Computed values

Within AM05, As$_2$BaMnOTi (Pmmm) (remark: doubtful: it includes the strain energy of another functional's geometry) is found to have a mixing energy relative to BaTi$_2$As$_2$O and BaMn$_2$As$_2$O in the P4/mmm structure of -23.22 meV atom⁻¹.